[PBEsol ΔSCF on r2SCAN+rVV10 geometries] Si₀.₅Ge₀.₅(100) slab with one Si-bound OH and one Ge-bound H per dimer, alternating between the two sides of the row, N atom (in C6H18N3Ti; bonded to 2 C and Ti; one of 3 alike) of the adsorbed product of the step O-H* + Ti(NMe2)4 → O-Ti(NMe2)3* + HNMe2, adsorbed at a surface density of 0.82 × 10¹⁴ per cm² (remark: not checked against measurements; one random arrangement of the alloy; the product may have lower forms): N 1s core-level shift (CLS) referenced to N bonded to 2 C and Ti in a free Ti(NMe2)4 molecule = -0.50 eV
[PBEsol ΔSCF on HSE06 geometries] polar-oriented Al₀.₂₅Ga₀.₇₅N with SiO₂ overlayers, N atom (bonded to 1 Al at 1.79 Å and 3 Ga at 1.88 to 2.24 Å; 2.2 Å from the defect's centre; 1.5 Å into the Al0.25Ga0.75N from the interface at the metal face (0001) of Al0.25Ga0.75N) at a Ga dangling bond (backed by three N) (charge -1; 0.2 Å into the Al0.25Ga0.75N from the interface at the metal face (0001) of Al0.25Ga0.75N) in a stack (remark: atoms' shifts narrowly missed their lab check; one small model of the interface): N 1s BE shift vs. the same atom without the defect = -1.16 eV, N 1s initial-state shift referenced to the same atom without the defect = -1.00 eV, final-state relaxation contribution to the N 1s BE shift vs. the same atom with no defect = -0.16 eV
[PBEsol ΔSCF on HSE06 geometries] Si3N4 on the polar faces of GaN, N atom (bonded to 1 H at 1.04 Å, 1 N at 1.52 Å and 2 Si at 1.93 to 1.96 Å; 1.5 Å from the defect's centre; 2.2 Å into the amorphous Si3N4 from the interface at the Ga face (0001) of GaN) at an N dangling bond (backed by two Si and one Ga) (charge +1; 1.4 Å into the amorphous Si3N4 from the interface at the Ga face (0001) of GaN) in a stack (remark: atoms' shifts narrowly missed their lab check; one small model of the interface; includes this model's interface dipole): N 1s core-level shift relative to the mean binding energy inside defect-free GaN = 3.46 eV, N 1s binding energy shift due to initial-state effects, relative to the line averaged over the GaN interior before the defect is introduced = 2.88 eV, N 1s core-level shift due to final-state screening, measured from the interior average of the GaN with the defect absent = 0.58 eV
[HSE06 ΔSCF on r2SCAN+rVV10 geometries] GaN(10-10), with one F on each top Ga and one H on each top N, N atom (in C8H25HfN4; bonded to 2 C and Hf; one of 3 alike) of reacted Hf(NMe2)4 (turned into C8H25HfN4 (with H from the slab, on F)), coverage 1.01 per nm² (remark: not checked against measurements; other products may be lower): N 1s binding energy minus that of N bonded to 2 C and one Hf in Hf(NMe2)4 gas = 0.70 eV
[RPBE ΔSCF on r2SCAN+rVV10 geometries] bare NiSi(010), in the setting Pnma, whose b is the shortest axis, N atom (bonded to 2 C and Zr) of intact adsorbed ZrCp(NMe2)3, coverage 0.44 per nm² (remark: not checked against measurements; the thin slab distorts; the surface is metastable, as it has a lower form; partly dissociated, with a bond stretched by over 18%): core-level N 1s binding-energy shift (relative to N bonded to 2 C and Zr in gaseous ZrCp(NMe2)3, a mean over 3 such atoms, after adding the adsorbate-free surface's work function) = -0.16 eV
[PBEsol ΔSCF on r2SCAN+rVV10 geometries] Al₂O₃ (amorphous, 7.2 surface OH per nm²), N atom (in C12H31MoN4; bonded to C and Mo; one of 2 alike) of reacted Mo(NtBu)2(NMe2)2 (turned into C12H31MoN4 (with H from the slab, on O)), adsorbed at a surface density of 0.45 × 10¹⁴ per cm² (remark: not checked against measurements; one small patch, and a learned potential made the glass; the surface is metastable, as it has a lower form; other products may be lower): core-level N 1s binding-energy shift (relative to N bonded to C and Mo in gaseous Mo(NtBu)2(NMe2)2) = 0.60 eV
[r2SCAN ΔSCF on r2SCAN+rVV10 geometries] (10-10)-oriented AlN whose outermost Al atoms each carry one NH₂ and whose outermost N atoms each carry one H, N atom (in CH6AlN2; bonded to H, N and Al; accepting 2 H bonds from N, donating an H bond to N) of the adsorbed product of the step N-AlMe2* + N2H4 → N-AlMe(NHNH2)* + CH4 (earlier: AlMe3 monomer binds at N-H and loses Me as CH4), adsorbed at a surface density of 1.08 × 10¹⁴ per cm² (remark: not checked against measurements; the product may have lower forms): N 1s core-level shift with respect to N bound to 2 H and another N in gaseous N₂H₄ = -3.64 eV, initial-state contribution to the N 1s core-level shift relative to N bonded to 2 H and N in gas-phase N₂H₄ = -1.32 eV, final-state contribution to the N 1s core-level shift relative to N bonded to 2 H and N in gas-phase N₂H₄ = -2.32 eV
[RPBE ΔSCF on r2SCAN+rVV10 geometries] clean (100)-oriented TiN surface, N atom (in C9H24N3Zr; bonded to 2 C and Zr, and to Ti of the surface; one of 2 alike) of the adsorbed product of the step Zr(NEtMe)4 → Zr(NEtMe)3* + NEtMe*, adsorbed at a surface density of 0.86 × 10¹⁴ per cm² (remark: not checked against measurements; the product may have lower forms; the hole is probably overscreened in this small cell): core-level N 1s binding-energy shift (relative to N bonded to 2 C and Zr in gaseous Zr(NEtMe)4, after adding the adsorbate-free surface's work function) = -0.95 eV